DFT results

| Compound | Space group | Case | Theory | Remark | Result |
|---|---|---|---|---|---|
| nickel aluminum chloride NiAlCl$_{6}$ | C2/m, monoclinic | +1.5% (100) biaxial strain | r2SCAN+rVV10 | - | maximum local spin moment 0.860 μ_B; strain energy 2.419 meV atom⁻¹; mean biaxial stress (tension positive) 1.441 GPa |
| Al$_{7}$PAs$_{2}$Sb$_{4}$ | R3m, rhombohedral | - | r2SCAN | - | ΔH$_{f}$ -0.37 eV atom⁻¹ |
| CaLa2ZrO6 | R3 | - | PBEsol | - | m$_{h}$* (harmonic average over directions) 2.240 mₑ |
| BaSrZr2O6 | R3m | at 15 GPa | LDA | doubtful: the cell's symmetry or starting geometry may have kept it from a lower structure | computed bandgap energy 3.26 eV |
| intermetallic ScNbRuIn | P4mm, tetragonal | - | PBEsol | - | density of states within about 0.2 eV of the Fermi energy 0.790 states/eV per atom; avg. Fermi velocity v$_{F}$ 2.398 10⁵ m/s |
| sodium barium mercury antimonide NaBaHgSb | F-43m, cubic | - | PBEsol | doubtful | one-third of the trace of the high-frequency dielectric tensor 21.25; direction-averaged n(0) 4.610 |
| V4CrMn | P4/mmm | -1.2% biaxial strain in the (100) plane | LDA | - | average volume per atom 11.6 Å³ per atom |
| Li$_{4}$NI | P4/nmm, tetragonal | - | rev-vdW-DF2 | - | ΔH$_{f}$ -0.55 eV atom⁻¹ |